Computed values

crystal & space group & experimental value & theory & remark & E$_f$ [eV/atom] \\
\hline
Os$_2$ZrMgC$_4$ & P4mm, no. 99 & - & DFT-PBE & - & 0.33 \\
BiTlSSe & C2/m, no. 12 & - & DFT (LDA) & doubtful: it includes the strain energy of another functional's geometry & -0.40 \\
In3Ga2PAs4 & R3m & - & DFT-PBEsol & - & -0.22 \\
Ni$_2$Ir$_3$RuSi$_3$ & P3m1, no. 156 & - & DFT-r2SCAN & - & -0.19 \\
AuCu3-type Bi$_3$La & - & - & DFT-r2SCAN & - & -0.60 \\
ordered Zn$_{0.5}$Hg$_{0.5}$Te & P3m1, no. 156 & - & DFT (LDA) & - & -0.26 \\
SnRuN2 & R3m & - & r2SCAN+rVV10 & doubtful: it includes the strain energy of another functional's geometry & 0.34 \\
AlSb & P4/mmm, no. 123 & AlSb (F-43m): formation enthalpy = -50.2 kJ/mol & SCAN & doubtful: it includes the strain energy of another functional's geometry & 0.28 \\
VNbN$_2$ & Pmma, no. 51 & - & MACE-MPA-0 (machine-learned potential) & - & -0.97 \\
AlAuIn$_4$As$_5$P & Cm, no. 8 & - & TPSS & doubtful: it includes the strain energy of another functional's geometry & -0.11 \\
Ta2VRu3Si3 & Amm2 & - & optB88-vdW & doubtful: it includes the strain energy of another functional's geometry & -0.48 \\
Lu$_2$YLaO$_6$ & Pm, no. 6 & - & RPBE & doubtful: it includes the strain energy of another functional's geometry & -3.23 \\
ordered Hf$_{0.4}$Zr$_{0.2}$Ti$_{0.4}$N & R$\bar{3}$m, no. 166 & - & WC & doubtful: it includes the strain energy of another functional's geometry & -1.90 \\
NbZrCSi & R3m, no. 160 & - & DFT-PBE & - & -0.59 \\
Ni$_3$CoGe$_4$ & Pm, no. 6 & - & DFT-r2SCAN & doubtful: it includes the strain energy of another functional's geometry & -0.24 \\
W$_3$TeO$_{12}$ & Pmm2, no. 25 & - & DFT-r2SCAN & - & -1.93 \\